Calculated properties

We ran r2SCAN meta-GGA on polar orthorhombic (Pca21) HfO₂ with Sn on 6.25% of the cation sites (polar-phase (001) in-plane lattice, ε∥ = +2%, this phase in its lowest-energy epitaxial orientation, single quasirandom Hf₃₀Sn₂O₆₄ supercell) (remark: not checked against measurements) and found that its total energy relative to the ferroelectric orthorhombic (Pca2_1) film is -14.2 meV per formula unit.
We ran HSE06 on r²SCAN geometries on an O atom (bonded to 2 In and 2 Zn; 3.20 Å from the defect) at interstitial H (charge -1; as H on metal; nearest metals In at 1.9 Å, Zn at 2.0 Å, In at 2.2 Å, In at 3.2 Å and In at 3.2 Å) in amorphous In-Zn oxide (In:Zn = 1:2) (remark: such values missed their lab check; a learned potential made the glass; usually not the lowest form at this charge) and found that its nuclear quadrupole coupling constant C_Q of ¹⁷O is 2.28 MHz.
We ran LC-ωPBE-D3(BJ)/SMD//B3LYP-D4 on the breaking of the Ta-O bond in a cluster model of Ta₂O₅, TaO(OH)₂-OTaO(OH)₂, on reaction with HF₂⁻ in the aqueous phase (3 additional explicit waters, etchant concentration 1 mol L⁻¹, via initial coordination of the entering ligand to the metal, not the lowest route located) (remark: this method missed its lab check; the metal has fewer neighbors than in many solids, so may react far more easily than its film; the metal may hold too few waters; ωB97M-V's barriers on metals are below measured ones; forms with a further bridge, which can be much lower, were left out) and found that its ΔG‡ at 25 °C (maximum rise in G from the reactants or any prior minimum) is 67.5 kJ mol⁻¹.
We ran r²SCAN + harmonic transition-state theory on a near-interface Si dangling bond backed by three N, Si₃N₄ on the polar faces of Al₀.₂₅Ga₀.₇₅N (1.0 Å into the amorphous Si3N4 from interface 2, the N face, (000-1), of Al0.25Ga0.75N against Si3N4, total charge 0, reaction: Si-H + HF → Si-F + H2) (remark: one path at one site in one model; only H's modes are counted; no tunnelling; not checked against measurements) and found that its KIE (kH/kD) of the forward reaction at 125 °C is 2.2, its KIE (kH/kD) of the forward reaction at 400 °C is 1.7, its reverse-rate isotope ratio, H over D, at T = 125 °C is 2.1 and its reverse-rate isotope ratio, H over D, at T = 400 °C is 2.0.
When the gas-phase reaction Ru(cyclo[CHCHCHCHN])(EtCp) + Si(O)(OSiH3)3 → Ru(cyclo[C(CHCH3)CHCHCHCH])(cyclo[CHCHCHCHN]) + Si(OH)(OSiH3)3 (second reactant: a molecular model of a non-bridging oxygen, which is an Si-O radical; surface modeled: silica) is calculated with PBE0-D3(BJ)//ωB97X-D3(BJ) (remark: not checked against measurements), the enthalpy of reaction at 298 K is -130.8 kJ mol⁻¹.
We ran r2SCAN meta-GGA on an In atom (with a share of the trapped electrons; neighbours O at 2.15, 2.17, 2.18 and 2.23 Å; nearest metal In at 2.96 Å; 3.28 Å from the defect) at interstitial H (charge -1; as a hydroxyl; nearest metals Ga at 2.4 Å, In at 2.5 Å, In at 2.6 Å, Ga at 3.1 Å and In at 3.2 Å) in amorphous ternary oxide containing indium and gallium in a mole ratio of 1 to 1 (remark: not checked against measurements; a learned potential made the glass; metals trap two of the electrons, and in HSE06 such forms are almost never as stable as charge +1; includes a lasting rearrangement of the glass; without the cell's charged background, about 0.2 eV higher per unit of positive charge; with the core hole its sign may differ) and found that its initial-state In 1s binding energy relative to the average for indium in the defect-free film is 0.61 eV and its initial-state In 1s core-level binding energy shift relative to the same atom in the defect-free structure is 0.34 eV.
We ran r2SCAN meta-GGA on the (Li_Ga + Ge_Ga) complex in gallium mononitride (net magnetization 1 μB (q = 0), 0 μB (q = -1)) (remark: this method missed its lab check) and found that its (−1/0) defect level above the top of the valence band is 0.35 eV and its (−1/0) defect level below the bottom of the conduction band is 2.02 eV.
We ran transition-state theory with Eckart tunneling on CCSD(T)//ωB97X-D3(BJ) on the gas-phase abstraction pathway from SiCl(CH₃)₃ + Cl to SiCl(CH₂)(CH₃)₂ + HCl (remark: this method's rates of abstraction were about tenfold off measurements) and found that its log10 rate constant (cm3 molecule-1 s-1, 100 °C, high-P limit) is -11.8, its log10 rate constant (cm3 molecule-1 s-1, 200 °C, high-P limit) is -11.8, its log10 rate constant (cm3 molecule-1 s-1, 300 °C, high-P limit) is -11.7 and its log10 rate constant (cm3 molecule-1 s-1, 400 °C, high-P limit) is -11.7.